First-principles data

## tetragonal ordered W0.25Mo0.75 (P4/mmm), (110) slab, 4.5 Å thick film
DFT-PBE results
electronic DOS in a window of about ±0.2 eV centered on the Fermi energy: 0.948 states/eV per atom

## tetragonal Ti2BaAs2O (P4/mmm), N incorporated on the O sublattice, site fraction 1/4
DFT-PBE results
electronic DOS in a window of about ±0.4 eV centered on the Fermi energy: 0.571 states/eV per atom